Formula & Symmetry & Case & Theory & Remark & Result \\
\hline
G-La$_{2}$Si$_{2}$O$_{7}$ & P2$_{1}$/c, No. 14 & temperature: 300 K & DFT-r2SCAN & - & frequency below which heat is carried (50%) 49 cm-1; frequency below which heat is carried (90%) 310 cm-1 \\
trigonal CsHgBr$_{3}$ & P3$_{1}$21, No. 152 & - & r2SCAN and r2SCAN+rVV10 & - & static dielectric constant 13.0 \\
monoclinic CaAl$_{4}$O$_{7}$ & C2/c, No. 15 & temperature: 600 K & DFT-r2SCAN & - & lattice thermal conductivity (a) 4.6 W/(m K); lattice thermal conductivity (b) 4.3 W/(m K); lattice thermal conductivity (c) 6.3 W/(m K) \\
orthorhombic CuInTe$_{2}$ & Pmn2$_{1}$, No. 31 & temperature: 300 K & r2SCAN+rVV10 & - & frequency below which heat is carried in 100 nm grains (50%) 39 cm-1; frequency below which heat is carried in 100 nm grains (90%) 79 cm-1 \\
tetragonal BaPr$_{2}$CuO$_{5}$ & P4/mbm, No. 127 & temperature: 300 K & DFT-r2SCAN & - & lattice thermal conductivity 3.5 W/(m K); isotopically pure lattice thermal conductivity 3.5 W/(m K); lattice thermal conductivity in 100 nm grains 2.8 W/(m K); lattice thermal diffusivity 1.5 mm²/s; isochoric heat capacity 2.37 MJ/(m³ K); heat capacity weighted anharmonic linewidth percent of frequency 2.7 \\
orthorhombic Y$_{2}$SiO$_{5}$ & Pnma, No. 62 & - & DFT-r2SCAN & - & rms displacement along one axis at 0 K (Y) 0.035 Å; rms displacement along one axis at 0 K (Si) 0.046 Å; rms displacement along one axis at 0 K (O) 0.054 Å \\
hexagonal Ba$_{3}$ZnTiWO$_{9}$ & P6$_{3}$mc, No. 186 & temperature: 300 K & DFT-r2SCAN & - & lattice thermal conductivity 2.3 W/(m K); isotopically pure lattice thermal conductivity 2.3 W/(m K); lattice thermal conductivity in 100 nm grains 2.0 W/(m K); lattice thermal diffusivity 0.96 mm²/s; isochoric heat capacity 2.42 MJ/(m³ K); heat capacity weighted anharmonic linewidth percent of frequency 3.0 \\
hexagonal MoTe$_{2}$ & P$\bar{6}$m2, No. 187 & temperature: 600 K & r2SCAN+rVV10 & - & lattice thermal conductivity within one 100 nm grain (a) 8.1 W/(m K); lattice thermal conductivity within one 100 nm grain (b) 8.1 W/(m K); lattice thermal conductivity within one 100 nm grain (c) 0.30 W/(m K) \\
Zn2P2Se6 & R-3 & electrons & r2SCAN+SOC & - & highest power factor over relaxation time (300 K) 10 ×10¹⁰ W/(m K² s); highest power factor over relaxation time (600 K) 33 ×10¹⁰ W/(m K² s); highest power factor over relaxation time (900 K) 55 ×10¹⁰ W/(m K² s) \\
tetragonal Ag$_{2}$GaBSe$_{4}$ & I$\bar{4}$, No. 82 & temperature: 300 K & DFT-r2SCAN & - & lattice thermal conductivity 0.67 W/(m K); isotopically pure lattice thermal conductivity 0.68 W/(m K); lattice thermal conductivity in 100 nm grains 0.62 W/(m K); lattice thermal diffusivity 0.39 mm²/s; isochoric heat capacity 1.72 MJ/(m³ K); heat capacity weighted anharmonic linewidth percent of frequency 4.9 \\
monoclinic Y$_{3}$ONS$_{2}$ & C2/m, No. 12 & - & DFT-r2SCAN & - & mean on site force constant (Y) 198 N/m; mean on site force constant (O) 169 N/m; mean on site force constant (N) 207 N/m; mean on site force constant (S) 107 N/m \\
monoclinic Ba$_{6}$TeSe$_{2}$S$_{3}$ & C2/m, No. 12 & temperature: 600 K & r2SCAN+rVV10 & - & cubic forces at classical thermal displacements percent of harmonic 27; four phonon percent of heat carrying phonons scattering 13; tunnelling percent of conductivity 12 \\
Sr2Ca2As2O & I4/mmm & - & r2SCAN+rVV10 & - & rms displacement along one axis at 0 K (Sr) 0.044 Å; rms displacement along one axis at 0 K (Ca) 0.050 Å; rms displacement along one axis at 0 K (As) 0.043 Å; rms displacement along one axis at 0 K (O) 0.060 Å \\
orthorhombic MnVO$_{4}$ & Imma, No. 74 & temperature: 600 K & r2SCAN+U & - & lattice thermal conductivity (a) 8.8 W/(m K); lattice thermal conductivity (b) 7.0 W/(m K); lattice thermal conductivity (c) 2.3 W/(m K) \\
triclinic ordered BaSe$_{1.5}$S$_{0.5}$ & P1, No. 1 & - & r2SCAN+SOC & The undoped crystal's own electrons and holes change the coefficient by 10 μV/K or more up to 10¹⁹ per cm³ at 900 K, and the second set's often at heavier doping and lower temperature too. Those values, of which some even have their sign reversed, hang on the gap, and on giving electrons and holes the same relaxation time. r2SCAN usually makes a gap too narrow. HSE06 gives these bands a gap of 1.67 eV & undoped carriers of each sign (600 K) 7.1e+15 per cm³; undoped carriers of each sign (900 K) 4.2e+17 per cm³ \\
triclinic CeHf$_{3}$O$_{8}$ & P1, No. 1 & temperature: 300 K & DFT-r2SCAN & - & cubic forces at classical thermal displacements percent of harmonic 12; four phonon percent of heat carrying phonons scattering 5; tunnelling percent of conductivity 9 \\